r²SCAN+rVV10 run on Ni-doped tetragonal (P42/nmc) Hf0.5Zr0.5O2 with Ni on 6.25% of cation sites and compensating vacancies on 3.12% of O sites, fully relaxed, single Hf15Zr15Ni2O62 SQS (remark: the tetragonal cell is distorted, and is tetragonal only on average) finished: Born effective charge Z* of Ni (average) = 2.14 e, Born effective charge Z* of Hf (average) = 5.22 e, Born effective charge Z* of Zr (average) = 5.34 e, Born effective charge Z* of O (average) = -2.62 e
r²SCAN+rVV10 run on monoclinic (P21/c) HfO2 with Ni on 9.38% of the cation sites and compensating vacancies on 4.69% of the O sites, stress-free, one quasi-random Hf29Ni3O61 cell (remark: an electronic state is unsure) finished: Born effective charge Z* of Ni (average) = 2.15 e, Born effective charge Z* of Hf (average) = 5.06 e, Born effective charge Z* of O (average) = -2.51 e